Computed values

Q: What does r2SCAN+rVV10 give for the band of the antisymmetric C-H stretch of CH3 bonded to C (2 modes per cell) at the reacting site after the step O-H* + O-Si(nPr)Cl2* → (O)2Si(nPr)Cl* + HCl (earlier: Si(nPr)Cl3 binds at O-H and loses Cl as HCl) on SiO$_2$ (amorphous, surface OH: 4.1 nm⁻²) (cell area 1.5 nm²) (remark: such values missed their lab check in r2SCAN+rVV10; one small patch, and a learned potential made the glass; the product may have lower forms)?
A: The ω$_{harm}$ (intensity-weighted mean) is 3097 1/cm, the fundamental frequency in the Morse oscillator model is 2969 1/cm and the harmonic wavenumber after deuteration (H → D) is 2294 1/cm.

Task: estimate the r2SCAN+rVV10 result for the band of the antisymmetric Hf-O stretch of OH bonded to two Hf (mixed with the bend of OH bonded to two Hf; symmetric Hf-O stretch of OH bonded to two Hf; 2 modes per cell) at the reacting site after the step O-H* + O-HfCl3* → (O)2HfCl2* + HCl (earlier: HfCl4 binds at O-H and loses Cl as HCl) on HfO$_2$ (amorphous, surface OH: 6.7 nm⁻²) (cell area 1.2 nm²) (remark: such values missed their lab check in r2SCAN+rVV10; one small patch, and a learned potential made the glass; the product may have lower forms; less sure, as it couples to atoms that were held).
Answer: ω$_{harm}$ (intensity-weighted mean) 517 1/cm

Q: What does r2SCAN+rVV10 give for the band of the Ge-H stretch of GeH bonded to Ge and two Si (one mode per cell) at the reacting site after the step SiHCl3(g) → SiCl3* + H* (at the two atoms of one dimer (bare Ge and bare Ge)) on clean Si(001)-2×1 (2.4 nm² cell) (remark: the product may have lower forms)?
A: The ω$_{harm}$ is 2078 1/cm, the fundamental frequency in the Morse oscillator model is 1998 1/cm and the harmonic wavenumber after deuteration (H → D) is 1479 1/cm.

Q: What does DFT (PBEsol) give for the band of the antisymmetric C-H stretch of CH2 bonded to C and N (2 modes per cell) at the reacting site before the step O-SiH2(NEt2)* + H2O → O-SiH2(OH)* + HNEt2 (earlier: SiH2(NEt2)2 binds at O-H and loses NEt2 as HNEt2) on amorphous InGaZnO4 with 6.9 OH per nm² (1.2 nm² cell) (remark: such values missed their lab check in r2SCAN+rVV10; one small patch, and a learned potential made the glass)?
A: The ω$_{harm}$ (intensity-weighted mean) is 2969 1/cm.